compound & space group & case & functional & shortest distance between two atoms [Å] \\
\hline
Sr2ZnO3 & C2/c & - & HSE06 & 1.950 \\
Mg2Cr2O7 & C2/m & - & r2SCAN & 1.687 \\
lead(II) sulfide & P21/m & - & PBEsol & 2.697 \\
LiLa2NbO6 & P21/c & - & HSE06 & 1.972 \\
Zr2Ti3Ni2 & C2/m & - & r2SCAN & 2.340 \\
Au5Ag2 & C2/c & - & r2SCAN & 2.882 \\
(11-20) FeCo4Ni surface & P3m1 & film thickness 7.4 Å & r2SCAN & 2.355 \\
lanthanum diantimonide & P21/c & - & PBEsol & 2.906 \\